According to r2SCAN, rhombohedral CrGaMoTe4 (space group R3m, rhombohedral) has a theoretical Eg^dir of 0.29 eV.
At the r²SCAN+DMFT at 600 K, paramagnetic level, AgCu2O4 (space group I41/a) (double counting: following, bands: r2scan, kelvin: 600) shows a DMFT-calculated electronic gap of the paramagnet of 0.0 eV, a largest long-lived local moment along one axis in paramagnetic DMFT of 0.52 μ_B and a maximum DMFT instantaneous local moment √⟨m_z²⟩ of 0.85 μ_B.